At the rev-vdW-DF2 with HSE06 band edges level, Ti on Si's site in 4H-SiC (P63mc) (on the 2a site with 4 C neighbours at a mean 1.88 Å, with the pure elements as reservoirs) (remark: not checked against measurements) shows a formation energy ΔEf with the Fermi level at the center of the bandgap of 1.14 eV and a stable charge state q at midgap EF of 0.00 e.